DFT results

1. monoclinic OsRu3Te4Se4 [C2/m]: DFT (PBEsol) excess enthalpy over a mechanical mixture of P2/m OsTeSe and P2/m RuTeSe 0.395 meV per atom